Computed values

MnSnF6 [R-3] by HSE06 with independent particles, at long wavelengths → long-wavelength birefringence in the independent-particle approximation with HSE06 bands 0.001, HSE06 independent-particle refractive index in the long-wavelength limit 1.40
Cs2MnF5 [P4/mmm] by HSE06 with independent particles, at long wavelengths → long-wavelength birefringence in the independent-particle approximation with HSE06 bands 0.034, HSE06 independent-particle refractive index in the long-wavelength limit 1.47